DFT results

Calculations on arsenopyrite-type rhodium diphosphide [P21/c, no. 14] with r²SCAN yield a bulk elastic modulus of 181 GPa.
With r²SCAN, we obtain for Hf2TiN3 [P-3m1] a bulk elastic modulus of 275 GPa.
With r2SCAN+rVV10, we obtain for ordered Hg0.2Cd0.8S [R3m, no. 160] a bulk elastic modulus of 63 GPa.
Calculations on SrCaTiNbO6 [F-43m] with r²SCAN yield a bulk elastic modulus of 176 GPa.
Calculations on PtTe [R-3m, no. 166] with r2SCAN+D4 yield a bulk elastic modulus of 65 GPa.
Calculations on Ac5GeTe4 [I4/m, no. 87] with r2SCAN+rVV10 yield a bulk elastic modulus of 56 GPa.
Calculations on TmMn6Ga2Sn4 [P6/mmm, no. 191] with r²SCAN yield a bulk elastic modulus of 68 GPa.
With r²SCAN, we obtain for Al6WO12 [R-3, no. 148] a bulk elastic modulus of 241 GPa.
With GGA-PBEsol, we obtain for TiTa8 [I4/mmm] a bulk elastic modulus of 197 GPa.
With r²SCAN, we obtain for CaSc2Te4 [P2/m] a bulk elastic modulus of 38 GPa.
With r²SCAN, we obtain for RuGa2 [Fddd] a bulk elastic modulus of 180 GPa.
With r2SCAN+rVV10, we obtain for Y2Zn2Te [P-6m2, no. 187] a bulk elastic modulus of 70 GPa.